Simulation summary

Ga3Al5P5As3 in Cm, neutral point defect V_P (site 1 of 5), 32-atom cell, from the pure elements by MACE-MPA-0 (machine-learned potential) → defect formation enthalpy ΔHf 3.01 eV
NbWCN in Cm, neutral point defect O_i, 24-atom cell, from the pure elements by DFT-PBEsol → defect formation enthalpy ΔHf 3.24 eV
YNiCuSi2 in I-4m2, neutral point defect Cu_Ni, 25-atom cell, from the pure elements by DFT-r2SCAN → defect formation enthalpy ΔHf 0.52 eV
Pb4SnS4Se in C2/m, neutral point defect Sn_Pb (next to 6 S), 30-atom cell, from the pure elements by DFT (LDA) (remark: doubtful: it includes the strain energy of another functional's geometry) → defect formation enthalpy ΔHf 0.29 eV
LaPtNiAl in R3m, neutral point defect Ni_i, 32-atom cell, from the pure elements by MACE-MPA-0 (machine-learned potential) → defect formation enthalpy ΔHf 0.47 eV
BaPdTe in P-6m2, neutral point defect V_Ba (site 2 of 2), 36-atom cell, from the pure elements by DFT-r2SCAN → defect formation enthalpy ΔHf 3.77 eV
Mo2RhPt in P4/mmm, neutral point defect B_i, 32-atom cell, from the pure elements by DFT-HSE06 (remark: doubtful: it includes the strain energy of another functional's geometry) → defect formation enthalpy ΔHf 0.44 eV
Ga6P3As2Sb in Pm, neutral point defect F_i, 24-atom cell, from the pure elements by DFT (LDA) (remark: doubtful: it includes the strain energy of another functional's geometry) → defect formation enthalpy ΔHf -2.36 eV
Zr3TaN2 in Cmcm, neutral point defect O_i, 24-atom cell, from the pure elements by r2SCAN+D3(BJ) → defect formation enthalpy ΔHf -4.65 eV
FeVO4 in Imma, neutral point defect v_V, 24-atom cell, from the pure elements by DFT-PBEsol (remark: doubtful) → defect formation enthalpy ΔHf 7.89 eV
Mg2Cr3GaS8 in R-3m, neutral point defect Cr_Mg, 28-atom cell, from the pure elements by DFT-r2SCAN (remark: not the ground state) → defect formation enthalpy ΔHf 1.96 eV
InGa3Al2As6 in Pm, neutral point defect V_Ga (site 2 of 3), 48-atom cell, from the pure elements by PET-OMAD-S (machine-learned potential) → defect formation enthalpy ΔHf 3.04 eV